| crystal | case | functional | remark | result |
|---|---|---|---|---|
| β-Ga2O3 (C2/m) with Re on 8.33% of the Ga sites (3.2×10²¹ cm⁻³) | periodic array of neutral dopants, site beside 6 O, at the undoped r2SCAN lattice, no spin-orbit coupling | HSE06 on r2SCAN geometries | not checked against measurements | calculated average position of the spin-minority impurity-derived gap band with respect to the valence band top 4.04 eV; calculated lower edge of the minority-spin impurity band in the gap relative to the VBM 3.84 eV; calculated top of the minority-spin in-gap impurity band relative to the VBM 4.15 eV; filling fraction of the minority-spin dopant-induced band in the bandgap 100 %; in-gap IB weight on Re (minority spin, ↓) 83 %; total projected weight on Re's neighbors of the in-gap impurity states in the minority spin channel 7 % |
| AlN (P63mc) at a doping level of 1.3×10²¹ cm⁻³ (2.78% substitution of Al by C) | periodic neutral doping, host r2SCAN lattice, single mirror plane at the site, without spin-orbit coupling | r2SCAN meta-GGA | not checked against measurements | calculated average position of the spin-minority impurity-derived gap band with respect to the valence band top 0.91 eV; calculated lower edge of the minority-spin impurity band in the gap relative to the VBM 0.83 eV; calculated top of the minority-spin in-gap impurity band relative to the VBM 0.97 eV; filling fraction of the minority-spin dopant-induced band in the bandgap 100 %; in-gap IB weight on C (minority spin, ↓) 0.0 %; total projected weight on C's neighbors of the in-gap impurity states in the minority spin channel 69 % |
| GaP (F-43m) with 6.25% of the P atoms replaced by O (1.5×10²¹ cm⁻³) | neutral dopants arranged periodically, fixed undoped r2SCAN cell, without spin-orbit interaction | HSE06 on r2SCAN geometries | not checked against measurements | calculated average position of the spin-minority impurity-derived gap band with respect to the valence band top 1.86 eV; calculated lower edge of the minority-spin impurity band in the gap relative to the VBM 1.20 eV; calculated top of the minority-spin in-gap impurity band relative to the VBM 2.02 eV; filling fraction of the minority-spin dopant-induced band in the bandgap 25 %; in-gap IB weight on O (minority spin, ↓) 8 %; total projected weight on O's neighbors of the in-gap impurity states in the minority spin channel 39 % |
| hexagonal 2H-MoTe2 (P63/mmc) with Mo sites 4.17% occupied by Sn (5.4×10²⁰ dopants/cm³) | layered bulk crystal, periodic neutral dopants, pristine r2SCAN+rVV10 cell, no SOC | LAK on r2SCAN+rVV10 geometries | not checked against measurements; the valence band edge is ill-defined | calculated average position of the spin-minority impurity-derived gap band with respect to the valence band top 0.42 eV; calculated lower edge of the minority-spin impurity band in the gap relative to the VBM -0.03 eV; calculated top of the minority-spin in-gap impurity band relative to the VBM 0.54 eV; filling fraction of the minority-spin dopant-induced band in the bandgap 33 %; in-gap IB weight on Sn (minority spin, ↓) 2 %; total projected weight on Sn's neighbors of the in-gap impurity states in the minority spin channel 5 % |
| AlAs (F-43m) with 6.25% of the Al atoms replaced by C (1.4×10²¹ cm⁻³) | neutral dopants arranged periodically, fixed undoped r2SCAN cell, without spin-orbit interaction | HSE06 on r2SCAN geometries | not checked against measurements | calculated average position of the spin-minority impurity-derived gap band with respect to the valence band top 1.85 eV; calculated lower edge of the minority-spin impurity band in the gap relative to the VBM 1.46 eV; calculated top of the minority-spin in-gap impurity band relative to the VBM 1.94 eV; filling fraction of the minority-spin dopant-induced band in the bandgap 7 %; in-gap IB weight on C (minority spin, ↓) 23 %; total projected weight on C's neighbors of the in-gap impurity states in the minority spin channel 38 % |
| monoclinic β polymorph of Ga2O3 (C2/m) with Ga-site Pb doping (site fraction 4.17%, dopant density 1.6×10²¹/cm³) | neutral dopants periodically arranged on Cs sites with 6-fold oxygen coordination, undoped lattice constants from r2SCAN, SOC omitted | r2SCAN meta-GGA | not checked against measurements; another form is close in energy, and other methods may prefer it; its carriers are neither clearly free nor bound | calculated average position of the spin-minority impurity-derived gap band with respect to the valence band top 2.88 eV; calculated lower edge of the minority-spin impurity band in the gap relative to the VBM 2.35 eV; calculated top of the minority-spin in-gap impurity band relative to the VBM 3.01 eV; filling fraction of the minority-spin dopant-induced band in the bandgap 2 %; in-gap IB weight on Pb (minority spin, ↓) 36 %; total projected weight on Pb's neighbors of the in-gap impurity states in the minority spin channel 47 % |